Calculated properties

BaIr4Be4 [P4_2/n]; Meep, on r²SCAN; dense L/S contrast of the mask 96.8 %; mask's best-focus shift between two pitches 7.0 nm
WRu3 [P-6m2]; Meep, on r²SCAN; dense L/S contrast of the mask 90.9 %; mask's best-focus shift between two pitches 13.9 nm